DFT results

Calculations on Sc2S (P63mc) with SevenNet-l3i5 (machine-learned potential) yield an atomic volume of 20.9 Å3/atom.

Calculations on Ir3Se2Te4 (C2/m) (-1.5% [100] uniaxial strain) with v2-sregTM yield a computed band-gap energy of 0.00 eV.

Calculations on In2Al5As6Sb (R3m) (-0.75% [1-100] uniaxial strain) with r2SCAN yield a lattice parameter a of 4.117 angstrom, a c lattice constant of 71.55 angstrom, a calculated density of 4.418 g/cm3, an avg. NN distance r_NN of 2.501 angstrom, a min. Sb–1NN distance of 2.645 angstrom and a largest Sb–ligand distance in the first coordination shell of 2.702 angstrom.

Calculations on Tl2Al3P3S3 (Pmm2) with PBEsol yield a computed band-gap energy of 0.64 eV.

With LDA (VWN), we obtain for Co3AgAu2Sb6 (R-3) a DOS within ~0.4 eV of E_F of 0.681 states/eV per atom.

Calculations on BaCrSe3 (Pm-3m) with AM05 (remark: not the ground state) yield an atomic volume of 24.0 Å3/atom.

With r2SCAN, we obtain for Pb2Cd2SnSe5 (R3m) (R3m chemical order, 12% hetero-pairs) a formation energy of -0.60 eV per atom.

With HSE06, we obtain for AgAuIn4 (Ama2) (remark: doubtful) a DOS within ~0.4 eV of E_F of 0.294 states/eV per atom.

With PET-MAD-S 1.6 (machine-learned potential), we obtain for K2Au2TiTe4 (C222) a G_VRH of 7.03 GPa, a VRH Young's modulus of 19.35 GPa, a Poisson's ratio (Hill) of 0.377, a polycrystalline longitudinal sound velocity of 2.414 km/s, an isotropic aggregate V_S of 1.074 km/s and a Θ_D (elastic) of 114.6 K.

With r2SCAN, we obtain for LiVRuSi (F-43m) (remark: without LO-TO splitting) a top zone-centre optical mode of 507 cm^-1.

With BEEF-vdW, we obtain for Mn4CdGaC2 (P-6m2) a computed band-gap energy of 0.00 eV.

Calculations on Au2In2SnSb (R3m) with MS-B86bl yield an atomic volume of 24.5 Å3/atom.

With MS-PBEl, we obtain for magnetite (Fe3O4) (Fd-3m) a DOS within ~0.4 eV of E_F of 0.503 states/eV per atom, a near-E_F spin polarization of -76.44 % and a largest on-site spin moment of 3.769 Bohr magnetons. As measured, it has an ordered moment of 3.6 μB (single crystal, for Fe, 298 K, B (octahedral) site, possibly 1.2% Ti, room temperature uncertain).

With rev-vdW-DF2, we obtain for Hf2Sn3S10 (P-3m1) an electron effective mass of 0.50 m_e.

Calculations on Ba2LaTaO6 (R-3) (+0.75% [1-100] uniaxial strain) with AM05 (remark: doubtful) yield an electron effective mass of 0.75 m_e.

Calculations on NpPd2Si2 (I4/mmm) with PBEsol+SOC (remark: not the ground state) yield a DOS within ~0.2 eV of E_F of 1.553 states/eV per atom, a largest on-site spin moment of 3.089 Bohr magnetons and a largest single-atom μ_orb (magnitude) of 3.131 Bohr magnetons.